| Crystal | Space group | System | Method | Calculated lowest direct bandgap [eV] |
|---|---|---|---|---|
| monoclinic ZrMo2O8 | C2/c | +2% strain along [100], no Poisson relaxation | HSE | 4.425 |
| trigonal KAgSnCl6 | P312 | - | DSH | 5.820 |